Computed values

GaAlS3 (space group P-3m1) by r²SCAN+rVV10 -> bulk modulus 42 GPa
Li2Cd2S3 (space group R-3m) by r²SCAN+rVV10 -> bulk modulus 67 GPa
ordered Sc0.5Al0.5ZrN (space group P6_3/mmc) by r²SCAN -> bulk modulus 164 GPa
Ce2AsO2 (space group P-3m1) by r²SCAN -> bulk modulus 113 GPa
Cs2LiAlAs2 (space group Ibam) by r²SCAN+rVV10 -> bulk modulus 24 GPa
Hf5Au2B8 (space group P-3m1) by PBEsol -> bulk modulus 216 GPa
Ta3B2 (space group P4/mbm) by r²SCAN -> bulk modulus 273 GPa
LuZn3AuO5 (space group R3m) by r²SCAN -> bulk modulus 142 GPa
CoPtN (space group P4/mmm) by r²SCAN -> bulk modulus 235 GPa
ZrNb2C3 (space group Immm) by r²SCAN -> bulk modulus 284 GPa
WReON3H2 (space group Pm) by r²SCAN+rVV10 -> bulk modulus 153 GPa
Cs2Ga7Te (space group R-3m) by r²SCAN+rVV10 -> bulk modulus 25 GPa